DFT results

When Al₂GaP₂As (P3m1) is calculated with DFT (PBEsol), the elastic Debye temperature is 436.7 K.
We ran DFT-LDA on the tin mercury sulfide SnHgS₂ (R-3m) and found that its elastic Debye temperature is 165.3 K.
When MgCl₂ (magnesium dichloride) (Pnnm) is calculated with DFT (PBEsol), the elastic Debye temperature is 359.2 K.
We ran DFT (PBEsol) on Zn₂SeTe (P3m1) and found that its elastic Debye temperature is 242.7 K.
When In2AlAs2Sb (Imm2) is calculated with PET-OMat-S (machine-learned potential), the elastic Debye temperature is 245.5 K.
We ran DFT-LDA on hexagonal gallium(III) nitride and found that its elastic Debye temperature is 615.9 K. Experimentally, it has a Debye temperature of 600 K (298 K).
When CsH2SbO4 (P21) is calculated with DFT (PBE), the elastic Debye temperature is 170.8 K.
When B₈N₇P (Cm) is calculated with PET-MAD-S 1.6 (machine-learned potential), the elastic Debye temperature is 1683 K.
When MoRe intermetallic (Pm-3m) is calculated with PET-OMAD-S (machine-learned potential), the elastic Debye temperature is 325.1 K. In experiments on Mo0.5Re0.5 (alloy, β (bcc), Im-3m), the Debye temperature is 320 K (calorimetric).
We ran PET-OMAD-S+D3(BJ) (machine-learned potential) on GaAl₆NAs₆ (Imm2) and found that its elastic Debye temperature is 379.7 K.
We ran PBE+D3 on InAlPAs (P3m1) and found that its elastic Debye temperature is 323.0 K.
When Ge₃Si₃N₈ (R3) is calculated with DFT-LDA, the elastic Debye temperature is 798.6 K.
We ran DFT (PBE) on ZrZn₂Al intermetallic (P4/mmm) and found that its elastic Debye temperature is 426.1 K.
We ran PET-OMat-S (machine-learned potential) on CoNi2B3 (C2/m) and found that its elastic Debye temperature is 666.7 K.
When face-centered cubic ruthenium metal is calculated with GFN1-xTB (tight binding), the elastic Debye temperature is 485.8 K. Measurements on Ru (P63/mmc) find a Debye temperature of 600 K (0 K).
When hcp magnesium metal (P6₃/mmc) is calculated with vdW-DF2, the elastic Debye temperature is 385.1 K. Measurements on Mg (P63/mmc) find a Debye temperature of 330 K (average value).